Simulation summary

With r2SCAN, we obtain for PtIrLa2 (P2_1/m) a plasma frequency of 4.41 eV, a rms Fermi velocity of 6.20 ×10⁵ m/s, a resistivity times mean free path of 16.2 ×10⁻¹⁶ Ω m², a lowest plasma frequency of 3.99 eV, a highest plasma frequency of 4.66 eV and a resistivity times mean free path along best axis of 14.5 ×10⁻¹⁶ Ω m².
Calculations on InY5Se4 (I4/m) with r2SCAN+rVV10 yield a plasma frequency of 3.63 eV, a rms Fermi velocity of 6.27 ×10⁵ m/s, a resistivity times mean free path of 23.9 ×10⁻¹⁶ Ω m², a lowest plasma frequency of 3.40 eV, a highest plasma frequency of 4.05 eV and a resistivity times mean free path along best axis of 19.5 ×10⁻¹⁶ Ω m².
Calculations on Am2KCl6 (P-31m) with r2SCAN+rVV10 yield a sizes of spin moments (with spin-orbit coupling, Am) of 5.98 μB and a net spin moment (with spin-orbit coupling) of 12.70 μB per formula unit.
Calculations on Ru3Sc3Ge2Si (P-62m) with r2SCAN yield a quadrupole coupling size (Ru) of 76.2 MHz, a highest NQR line (Ru) of 22.5 MHz, a field gradient Vzz (Ge) of 4.57 ×10²¹ V/m², a field gradient's asymmetry (Ge) of 0.00, a quadrupole coupling size (Ge) of 21.7 MHz and a highest NQR line (Ge) of 3.61 MHz.
Calculations on AgSrTeI (R-3m) with r2SCAN+rVV10 yield an energy above hull of 21 meV/atom, a cohesive energy of 3.52 eV/atom, a density of 5.36 g/cm³ and a formation energy with spin-orbit coupling of -1.236 eV/atom.
Calculations on NiZnP2O7 (P-1) with r2SCAN+U yield a volume of 10.6 Å³ per atom.
Calculations on ordered Hg0.5Zn0.5Se (Pnma) with r2SCAN+rVV10 yield a volume of 29.6 Å³ per atom.
With r2SCAN+rVV10, we obtain for Bi5S7 (C2/m) a states at the Fermi level of 0.31 per eV per atom.
Calculations on MgBaO2 (P3_121) with r2SCAN yield a mean electron mass of 0.47 electron masses.
Calculations on NiCuP2O7 (P-1) with r2SCAN+U yield a nearest neighbours (P–O) of 1.50 Å, a nearest neighbours (Cu–O) of 1.94 Å and a nearest neighbours (Ni–O) of 2.03 Å.
With r2SCAN, we obtain for Os-189 Moessbauer spectrometry of OsScCaO6 (P-31c) an isomer shift against a source of ¹⁸⁹Ir (Os) of -1.81 mm/s.
Calculations on SrCa2Ag6 (P6/mmm) with r2SCAN yield a field gradient Vzz (Sr) of 1.12 ×10²¹ V/m², a field gradient's asymmetry (Sr) of 0.00, a quadrupole coupling size (Sr) of 8.23 MHz, a highest NQR line (Sr) of 1.37 MHz, a field gradient Vzz (Ca) of -0.44 ×10²¹ V/m² and a field gradient's asymmetry (Ca) of 0.00.
With r2SCAN, we obtain for NbHf4Sc3N8 (R-3m) an interband ε2 (0.5 eV) of 51, an interband ε2 (0.75 eV) of 70, an interband ε2 (1 eV) of 45, an interband ε2 (1.25 eV) of 17, an interband ε2 (1.5 eV) of 8.2 and an interband ε2 (2 eV) of 2.5.
Calculations on antiperovskite Na3OI with r2SCAN yield an energy above hull of 0.0 meV/atom, a cohesive energy of 2.89 eV/atom, a density of 3.46 g/cm³ and a formation energy with spin-orbit coupling of -1.422 eV/atom.
With r2SCAN, we obtain for AgZr2 (C2/m) a states at the Fermi level of 0.80 per eV per atom.
Calculations on Rh2In2O7 (Fd-3m) with r2SCAN yield a Curie temperature of 260 K, a mean field temperature of 337 K, a Curie Weiss temperature of 337 K and a magnon bandwidth of 218 meV.
With r2SCAN+U, we obtain for CuCoF6 (P-1) an elastic constant (C11) of 81.3 GPa, an elastic constant (C12) of -12.1 GPa, an elastic constant (C13) of 35.7 GPa, an elastic constant (C22) of 81.3 GPa, an elastic constant (C23) of 39.2 GPa and an elastic constant (C33) of 132 GPa.
With r2SCAN, we obtain for Zn2InSbO6 (C2/c) a volume of 13.4 Å³ per atom.
With r2SCAN, we obtain for Au6PdMg5 (Immm) a shear modulus of 24.6 GPa, a Young's modulus of 68.3 GPa, a Poisson ratio of 0.39, a density of 11.4 g/cm³, a hydrostatic bulk modulus of 103 GPa and a universal anisotropy index of 11.
With r2SCAN, we obtain for ordered Na2Cd0.5Zn0.5Si2O6 (C2) a nearest neighbours (Si–O) of 1.60 Å, a nearest neighbours (Zn–O) of 1.94 Å, a nearest neighbours (Cd–O) of 2.16 Å and a nearest neighbours (Na–O) of 2.26 Å.
With r2SCAN, we obtain for Ba5Pd2Sb (I4/mcm) a shear modulus of 10.2 GPa, a Young's modulus of 27.0 GPa, a Poisson ratio of 0.32, a density of 5.68 g/cm³, a hydrostatic bulk modulus of 25.0 GPa and a universal anisotropy index of 0.06.
With HSE06, we obtain for NaBaNbSe4 (P21/m) a calculated band gap of 2.21 eV.
With r2SCAN, we obtain for Ga2Sn3 (R-3c) a permittivity at 633 nm (ε1) of -37 and a permittivity at 633 nm (ε2) of 29.
With r2SCAN, we obtain for Pt5Y3 (Cmmm) an interband ε2 (3 eV) of 11 and an interband ε2 (5 eV) of 8.7.
With r2SCAN, we obtain for Zn2Au2Y (I4/mmm) an interband ε2 (3 eV) of 10 and an interband ε2 (5 eV) of 5.9.
Calculations on 2H-NiAgO2 (P6_3/mmc) with HSE06 yield a calculated gap of one spin of 3.29 eV.
Calculations on Ra2CdO2Cl2 (C2/m) with r2SCAN+rVV10 yield a hole mass (along b) of 3.4 m_e, a hole mass (at 13° from the normal to the bc plane) of 3.8 m_e and a hole mass (at 13° from c) of 11 m_e.
Calculations on ordered Sr0.25Ca0.75RuO3 (Pm) with r2SCAN yield a resistivity times mean free path along worst axis of 27.9 ×10⁻¹⁶ Ω m² and a spin polarisation of current of -100 %.
With r2SCAN, we obtain for Ag3SrSi (P4/nmm) an electrons per atom (filled shells, Ag 4d) of 9.8, a band centre from the Fermi level (filled shells, Ag 4d) of -5.37 eV, an electrons per atom (filled shells, Si 3p) of 3.6 and a band centre from the Fermi level (filled shells, Si 3p) of -2.99 eV.
With r2SCAN+U, we obtain for Mn3GdBa4O12 (R-3m) an electrons per atom (filled shells, Ba 5p) of 5.9, a band centre from the Fermi level (filled shells, Ba 5p) of -10.67 eV, an electrons per atom (filled shells, Gd 5d) of 1.4, a band centre from the Fermi level (filled shells, Gd 5d) of -2.63 eV, an electrons per atom (filled shells, Gd 4f) of 7.0 and a band centre from the Fermi level (filled shells, Gd 4f) of -2.08 eV.
With r2SCAN+U+rVV10, we obtain for InMnNaBr4 (P2_1/m) an energy of formation of -1.19 eV per atom.
Calculations on SnPd3Sc (Cmcm) with r2SCAN yield an absorption of a small sphere in water (400 to 700 nm) of 18 μm²/μm³ and an absorption of a small sphere in water (700 to 1350 nm) of 6.8 μm²/μm³.